RbK2P [Fm-3m, #225], temperature: 600, doping: 21 by DFT (r2SCAN) -> calculated E$_{g}$ with SOC (negative values indicate band overlap) 1.63 eV
TbAlGeTe [#156], temperature: 300, doping: 20 by DFT (PBEsol) (remark: 4f levels left out) -> calculated E$_{g}$ with SOC (negative values indicate band overlap) -0.24 eV
ThMgH6 [R-3m], temperature: 600, doping: 21 by r2SCAN's bands with HSE06's correction to the gap (with spin-orbit coupling) -> calculated E$_{g}$ with SOC (negative values indicate band overlap) 3.36 eV
Li2HgSnTe4 [I-4], temperature: 300, doping: 20 by r2SCAN's bands with HSE06's correction to the gap (with spin-orbit coupling) -> calculated E$_{g}$ with SOC (negative values indicate band overlap) 1.49 eV
Li$_{2}$TbGa [#225], temperature: 300, doping: 20 by DFT (r2SCAN) (remark: 4f levels left out) -> calculated E$_{g}$ with SOC (negative values indicate band overlap) -0.33 eV
Tl$_{3}$NbTe$_{4}$ [#217], temperature: 600, doping: 21 by r2SCAN's bands with HSE06's correction to the gap (with spin-orbit coupling) -> calculated E$_{g}$ with SOC (negative values indicate band overlap) 1.60 eV
Na$_{2}$PdH$_{6}$ [#225], temperature: 300, doping: 20 by r2SCAN's bands with HSE06's correction to the gap (with spin-orbit coupling) -> calculated E$_{g}$ with SOC (negative values indicate band overlap) 3.83 eV
UO$_{2}$Br$_{2}$ [#139], temperature: 600, doping: 20 by r2SCAN's bands with HSE06's correction to the gap (with spin-orbit coupling) -> calculated E$_{g}$ with SOC (negative values indicate band overlap) 1.67 eV